DFT results

Measurements on Sb2Se3 (Pnma) find a smallest direct gap of 1.17 eV (orthorhombic, 298 K). Within LDA, orthorhombic Sb2Se3 (Pnma) is found to have a computed min. direct gap of 0.743 eV.

Within r2SCAN-L, monoclinic NbV₂In₃ (C2/m) is found to have a density of states within about 0.2 eV of the Fermi energy of 0.840 states/eV per atom.

1T-ZrTe₂ (+1% uniaxial strain along [11-20]) was studied in LDA, where its volume equals 28.7 Å3/atom.

Mg2Cd2SeTe3 (Amm2) was studied in PET-MAD-S 1.6 (machine-learned potential) (remark: without LO-TO splitting), where its ω_max(Γ) equals 278 1/cm.

Within HISS, orthorhombic CdZn₃STe₃ (Amm2) is found to have a hole effective mass m_h* harmonically averaged over directions of 0.267 m₀.

tetragonal YAu₂Al₂ (I4/mmm) was studied in r2SCAN+SOC, where its density of states within about 0.2 eV of the Fermi energy equals 0.472 states/eV per atom.

HfPtSSe3 (P3m1) was studied in rVV10, where its lowest ω_opt(Γ) (< 0 if imaginary) equals 23.24 1/cm.

tetragonal Nb₂TiCN₂ (I4/mmm) was studied in r2SCAN, where its density equals 7.122 g/cc, its mean nearest-neighbour (NN) spacing equals 2.127 angstrom, its lattice parameter a equals 3.095 angstrom, its unit cell dimension c equals 13.32 angstrom and its average of the 6 shortest interatomic distances from the Nb site equals 2.202 angstrom.

Experimentally, SiC (phase not stated) has a formation enthalpy of -65.3 kJ/mol (298 K, marked uncertain). orthorhombic SiC (Imm2) was studied in LDA (remark: doubtful: it includes the strain energy of another functional's geometry), where its ΔH_f equals 0.41 eV per atom.

Within PBEsol, BaSr3Au4Sb4 (C2/m) is found to have a volume of 28.0 Å3/atom.

Within r2SCAN+D3(BJ), monoclinic Au₂Ga₂Te₃Se (C2) (-3.6% biaxial strain in the (001) plane) is found to have a volume of 27.2 Å3/atom.

Within OFR2, orthorhombic GeNb₃C₃Sn (Amm2) is found to have a density of states within about 0.2 eV of the Fermi energy of 0.381 states/eV per atom.

Within SOGGA, In2GeO (I-42d) is found to have a density of states within about 0.2 eV of the Fermi energy of 0.103 states/eV per atom.

Within r2SCAN, trigonal Na₆O₂S (P-31m) is found to have a Voigt–Reuss–Hill shear modulus of 15.49 GPa, an isotropic Young's modulus in the Voigt–Reuss–Hill (VRH) scheme of 39.59 GPa, a C11 of 56.97 GPa, a C12 of 23.28 GPa, a C13 of 21.85 GPa and a C33 of 31.98 GPa.

K4Se3S (P3m1) was studied in MACE-MPA-0 (machine-learned potential), where its C44 equals 8.46 GPa, its ν_VRH equals 0.248, its longitudinal acoustic velocity (polycrystalline average) equals 3.153 km/s, its polycrystalline transverse sound velocity equals 1.826 km/s and its Debye temperature Θ_D from the average sound velocity equals 184.7 K.

Ga7P3As3Sb (R3m) (+2.4% uniaxial strain along [0001]) was studied in PBEsol (remark: without LO-TO splitting), where its ω_max(Γ) equals 353 1/cm.

Within B3PW91, hexagonal AgAlO₂ (P6₃/mmc) is found to have a computed min. direct gap of 4.425 eV.

Within HSE06+D3, AsSeCl (P3m1) (+3% biaxial strain in the (0001) plane) (remark: without LO-TO splitting) is found to have an ω_max(Γ) of 270 1/cm.

monoclinic Mg₂Zn₃S₂SeTe₂ (Cm) was studied in PET-OMat-S (machine-learned potential), where its ΔH_f equals -0.81 eV per atom.

trigonal K₂GaO₂F (P-3m1) was studied in r2SCAN, where its density equals 4.097 g/cc, its mean nearest-neighbour (NN) spacing equals 2.300 angstrom, its lattice parameter a equals 3.138 angstrom, its unit cell dimension c equals 9.452 angstrom and its average of the 6 shortest interatomic distances from the Ga site equals 2.073 angstrom.

Within SevenNet-0 (machine-learned potential), tetragonal CsAgCl₂ is found to have a ΔH_f of -1.31 eV per atom.

In2Al2N3As (C2) (on the lattice of In2Al2N3P) was studied in GW (G0W0 from HSE06), where its computed min. direct gap equals 1.176 eV.

tetragonal Mg₂YSi₂ (P4/mmm) (-0.8% biaxial strain in the (001) plane) was studied in r2SCAN, where its density of states within about 0.2 eV of the Fermi energy equals 0.320 states/eV per atom, its E(ε) − E(0) equals 1.387 meV/atom and its mean in-plane stress σ_∥ (positive = tensile) equals -1.414 GPa.

Within PBEsol, PbSnSSe (R3m) (+2.4% biaxial strain in the (0001) plane, other dimensions held) is found to have an E(ε) − E(0) of 11.22 meV/atom and a mean in-plane stress σ_∥ (positive = tensile) of 2.743 GPa.